Task: estimate the MS2 result for tetragonal Cs2AgBiI5Br (space group I4mm, no. 107) (remark: doubtful: it includes the strain energy of another functional's geometry).
Answer: mixing enthalpy with respect to Fm-3m Cs2AgBiBr6 and Fm-3m Cs2AgBiI6 4.556 meV atom⁻¹